Mo3IrRhAl3 (P3m1, #156) by PBEsol (remark: without LO-TO splitting) => highest zone-center phonon 384 cm⁻¹